DFT results

When an O vacancy near the a-HfO2/monolayer-WSe2 interface (interface 2, depth 3.5 Å into a-HfO2, 4 hafnium neighbors) is calculated with TASK (remark: one site in one model; not converged with the cell's size; a lower structure may be missing; the same calculation in HSE06 missed its lab check), the effective correlation energy U (charge +1) is -0.65 eV.
We ran HSE on N on O's site in amorphous In-Ga-Zn oxide (In:Ga:Zn = 2:1:1) (at an O site originally bonded to Ga at 1.79 Å, Zn at 1.93 Å, In at 2.08 Å) (remark: a learned potential made the glass; not checked against measurements, and a related check on crystals missed; a single hole may be bound too weakly; one site in one model) and found that its effective correlation energy U is 0.51 eV.
When amorphous indium gallium oxide (3:1 In:Ga) with one O replaced by N (O site, d(In–O) = 2.14, 2.19, 2.28 Å in the defect-free cell) is calculated with HSE06 (relaxed in HSE06) (remark: a learned potential made the glass; not checked against measurements, and a related check on crystals missed; one site in one model), the effective correlation energy U is -0.50 eV.
We ran HISS on an N dangling bond (backed by two Si) near the interface of SiO2 on Si3N4 (model 2) (1.2 Å from interface 2 on the amorphous Si3N4 side) (remark: one site in one model; the same calculation in HSE06 missed its lab check) and found that its effective correlation energy U (charge 0) is 1.65 eV.
We ran HISS on interstitial O2 in amorphous In-Zn-O (In:Zn = 2:1) (at a site beside a void where it rests at charge 0 as a triplet O2 molecule, with O bonded to Zn at 2.20 Å, and O bonded to Zn at 2.22 Å) (remark: a learned potential made the glass; not checked against measurements, and a related check on crystals missed; one site in one model; includes a lasting rearrangement of the glass) and found that its effective correlation energy U is 0.15 eV.
When the O-site N dopant in amorphous InGaZnO (In/Ga/Zn = 4/2/3) (O site, original bond lengths 1.80 Å (Ga), 1.89 Å (Zn), 2.14 Å (In)) is calculated with DD-PBE0 (remark: a learned potential made the glass; not checked against measurements, and a related check on crystals missed; a single hole may be bound too weakly; one site in one model), the effective correlation energy U is -0.28 eV.
When interstitial hydrogen close to the interface of SiO2 with the (001) face of silicon (model 2) (0.1 Å into Si, measured from interface 2, 2 Si bonds (q = +1), 1 Si bonds (q = -1)) is calculated with HISS (remark: one site in one model; includes a wider rearrangement of the stack; the same calculation in HSE06 missed its lab check), the effective correlation energy U (charge 0) is 0.44 eV.
We ran DD-PBE0 on interstitial O2 in amorphous In-Zn-O (In:Zn = 5:1) (at the edge of a void, where it stays an S = 1 O2 molecule at net charge 0, neither O attached to a metal atom) (remark: a learned potential made the glass; not checked against measurements, and a related check on crystals missed; one site in one model; includes a lasting rearrangement of the glass) and found that its effective correlation energy U is 0.10 eV.
We ran HSE06 (relaxed in HSE06) on a hole-induced peroxide defect (self-trapped holes, net charge +2) in amorphous In-Ga-Zn oxide of atomic ratio In:Ga:Zn = 2:1:2 (on atoms within a few Å of an O site at the top of the valence band, originally bonded to Ga at 1.90 Å, Zn at 1.94 Å, Zn at 2.04 Å, In at 2.11 Å) (remark: a learned potential made the glass; not checked against measurements, and a related check on crystals missed; one site in one model; includes a lasting rearrangement of the glass) and found that its effective correlation energy U is -0.49 eV.
We ran HSE on molecular O2 at an interstitial site in a-InGaZnO4 with a reduced density of 5.24 g/cm³ (at the edge of a void, where it stays an S = 1 O2 molecule at net charge 0, neither O attached to a metal atom) (remark: a learned potential made the glass; not checked against measurements, and a related check on crystals missed; one site in one model) and found that its effective correlation energy U is -0.95 eV.
When a hole-induced peroxide defect (self-trapped holes, net charge +2) in amorphous In-Ga-Zn oxide of atomic ratio In:Ga:Zn = 3:2:1 (in the few-Å vicinity of a VBM O atom, initially threefold coordinated by In (2.01, 2.04, 2.11 Å)) is calculated with r²SCAN (remark: a learned potential made the glass; not checked against measurements, and a related check on crystals missed; a single hole may be bound too weakly; one site in one model), the effective correlation energy U is -0.10 eV.
When the oxygen vacancy near the interface between nitrided SiO2 and the polar faces of 4H-SiC (SiO2/Si-face 4H-SiC(0001) after nitridation, within the amorphous SiO2 layer 3.0 Å from interface 1, bonded neighbors of the site: 2 Si) is calculated with r²SCAN (remark: one site in one model; a lower state of another sort isn't counted; the same calculation in HSE06 missed its lab check), the effective correlation energy U (charge +1) is -0.60 eV.
We ran DD-PBE0 on interstitial O2 in a-In2O3 (at a site beside a void where it rests at charge 0 as a triplet O2 molecule, with O bonded to In at 2.62 Å, In at 2.64 Å, and O bonded to no metal) (remark: a learned potential made the glass; not checked against measurements, and a related check on crystals missed; one site in one model) and found that its effective correlation energy U is 0.45 eV.
When near-interface N vacancy in SiO2/GaN(1-100) (0.6 Å from interface 2 on the GaN side, at a site with 3 Ga and 1 Si nearest neighbours) is calculated with TASK (remark: one site in one model; the defect moves or rebonds away from this site; the same calculation in HSE06 missed its lab check), the effective correlation energy U (charge 0) is 0.01 eV.
We ran HSE on amorphous indium zinc oxide (1:5 In:Zn) with one O replaced by N (O site originally coordinated by three Zn at 2.02, 2.04 and 2.05 Å and one In at 2.30 Å) (remark: a learned potential made the glass; not checked against measurements, and a related check on crystals missed; a single hole may be bound too weakly; one site in one model) and found that its effective correlation energy U is -0.56 eV.
When O interstitial in 1:2:1 (In:Ga:Zn) amorphous In-Ga-Zn oxide (at a site where it rests at charge 0 as a peroxide ion, with O bonded to Zn at 2.04 Å, Zn at 2.04 Å, Zn at 2.05 Å, and O bonded to Ga at 2.01 Å, In at 2.20 Å) is calculated with HSE06 (relaxed in HSE06) (remark: a learned potential made the glass; not checked against measurements, and a related check on crystals missed; one site in one model; includes a lasting rearrangement of the glass), the effective correlation energy U is -1.01 eV.
We ran HISS on the O-site N dopant in amorphous InGaZnO (In/Ga/Zn = 5/1/6) (O site, d(In–O) = 2.14, 2.20, 2.21 Å in the defect-free cell) (remark: a learned potential made the glass; not checked against measurements, and a related check on crystals missed; a single hole may be bound too weakly; one site in one model) and found that its effective correlation energy U is -0.44 eV.
When V_O near the a-HfO2/a-InGaZnO4 interface (distance to interface 2 = 5.2 Å, in a-InGaZnO4, nearest neighbors 1 × Ga, 2 × In) is calculated with TASK (remark: one site in one model; includes a wider rearrangement of the stack; not converged with the cell's size; a lower structure may be missing; the same calculation in HSE06 missed its lab check), the effective correlation energy U (charge +1) is -1.91 eV.
When the O-site N dopant in amorphous InGaZnO (In/Ga/Zn = 1/3/2) (O site, d(Ga–O) = 1.87, 1.87, 1.88 Å in the defect-free cell) is calculated with HSE06 (relaxed in HSE06) (remark: a learned potential made the glass; not checked against measurements, and a related check on crystals missed; one site in one model), the effective correlation energy U is 0.75 eV.
We ran HSE on O at an interstitial site in amorphous In-Zn oxide (In:Zn = 1:1 at. ratio) (at a site where it rests at charge 0 as a peroxide ion, with O bonded to Zn at 2.04 Å, In at 2.21 Å, Zn at 2.27 Å, and O bonded to Zn at 2.07 Å, In at 2.17 Å, Zn at 2.28 Å) (remark: a learned potential made the glass; not checked against measurements, and a related check on crystals missed; a single hole may be bound too weakly; one site in one model) and found that its effective correlation energy U is -0.38 eV.
We ran HISS on O at an interstitial site in amorphous In-Ga oxide (In:Ga = 2:1 at. ratio) (at a site where it rests at charge 0 as a peroxide ion, with O bonded to Ga at 2.03 Å, In at 2.17 Å, In at 2.58 Å, and O bonded to Ga at 2.13 Å, In at 2.23 Å) (remark: a learned potential made the glass; not checked against measurements, and a related check on crystals missed; a single hole may be bound too weakly; one site in one model) and found that its effective correlation energy U is -1.73 eV.
When interstitial O2 in amorphous In-Ga-O (In:Ga = 1:2) (at the edge of a void, where it stays an S = 1 O2 molecule at net charge 0, neither O attached to a metal atom) is calculated with DD-PBE0 (remark: a learned potential made the glass; not checked against measurements, and a related check on crystals missed; one site in one model; includes a lasting rearrangement of the glass), the effective correlation energy U is -0.10 eV.
We ran HSE on N on O's site in amorphous In-Ga-Zn oxide (In:Ga:Zn = 4:1:1) (at an O site originally bonded to Ga at 2.00 Å, Zn at 2.07 Å, In at 2.27 Å, In at 2.30 Å) (remark: a learned potential made the glass; not checked against measurements, and a related check on crystals missed; a single hole may be bound too weakly; one site in one model; includes a lasting rearrangement of the glass) and found that its effective correlation energy U is -0.64 eV.
We ran r²SCAN on a Ga vacancy near the interface of Al2O3 on GaN(0001) (GaN (0001) Ga-face against Al2O3, interface 1, 6.1 Å into GaN, site bonded to 4 N) (remark: one site in one model; the defect moves or rebonds away from this site; the same calculation in HSE06 missed its lab check) and found that its effective correlation energy U (charge +3) is 0.82 eV.
When O at an interstitial site in amorphous Ga-Zn oxide (Ga:Zn = 2:1 at. ratio) (peroxide site, bond lengths at q = 0: O–Ga 2.04 and 2.21 Å on one end, O–Zn 1.94 Å and O–Ga 2.03 Å on the other) is calculated with HSE (remark: a learned potential made the glass; not checked against measurements, and a related check on crystals missed; a single hole may be bound too weakly; one site in one model), the effective correlation energy U is -0.51 eV.
When an O vacancy near the interface of SiO2 on Si-strained Si0.75Ge0.25(110) (interface 2, depth 0.6 Å into a-SiO2, 2 silicon neighbors) is calculated with HSE (remark: one site in one model; not converged with the cell's size; this method missed its lab check), the effective correlation energy U (charge +1) is -2.57 eV.
When an N vacancy near the interface of Si3N4 on the polar faces of Al0.25Ga0.75N (5.8 Å into the Al0.25Ga0.75N from interface 2, the N face, (000-1), of Al0.25Ga0.75N against Si3N4, at a site bonded to 2 Al + 2 Ga) is calculated with HISS (remark: one site in one model; the same calculation in HSE06 missed its lab check), the effective correlation energy U (charge +2) is 0.08 eV and the effective correlation energy U (charge +1) is 2.85 eV.
We ran HSE on O interstitial in 10:1:1 (In:Ga:Zn) amorphous In-Ga-Zn oxide (peroxide site, bond lengths at q = 0: O–In 2.09 and 2.24 Å on one end, O–Zn 2.06 Å and O–In 2.14 Å on the other) (remark: a learned potential made the glass; not checked against measurements, and a related check on crystals missed; a single hole may be bound too weakly; one site in one model; a lower form of another sort isn't counted) and found that its effective correlation energy U is -1.02 eV.
We ran HSE06 (relaxed in HSE06) on the O-site N dopant in amorphous InGaZnO (In/Ga/Zn = 2/2/1) (O site, first coordination shell in the undefected structure: 2 Ga (1.82, 1.86 Å) + 1 Zn (1.95 Å)) (remark: a learned potential made the glass; not checked against measurements, and a related check on crystals missed; one site in one model) and found that its effective correlation energy U is 0.80 eV.
When interstitially incorporated H close to where the HfO2/SiO2 stack meets a strained Si0.75Ge0.25(001) layer pseudomorphic to Si (0.6 Å into the amorphous SiO2 from interface 4, the lower (001) face of Si0.75Ge0.25 against SiO2, bonded to 2 Si at charge +1, bonded to 1 Si at charge -1) is calculated with HISS (remark: one site in one model; a lower state of another sort isn't counted; its depth differs with its charge; the same calculation in HSE06 missed its lab check), the effective correlation energy U (charge 0) is 0.73 eV.
We ran DD-PBE0 on the O-site N dopant in amorphous InGaZnO (In/Ga/Zn = 1/1/4) (on a fourfold-coordinated O site with Zn (1.97, 1.97 Å) and In (2.08, 2.48 Å) neighbors in the defect-free host) (remark: a learned potential made the glass; not checked against measurements, and a related check on crystals missed; a single hole may be bound too weakly; one site in one model) and found that its effective correlation energy U is -0.25 eV.
When interstitial H near the interface of pseudomorphic Al0.25Ga0.75N on GaN(0001) (5.2 Å into the Al0.25Ga0.75N from interface 2, the N face, (000-1), of GaN against Al0.25Ga0.75N, bonded to 1 Ga + 1 N at charge +1, bonded to 3 Ga at charge -1) is calculated with r²SCAN (remark: one site in one model; the same calculation in HSE06 missed its lab check), the effective correlation energy U (charge 0) is -1.59 eV.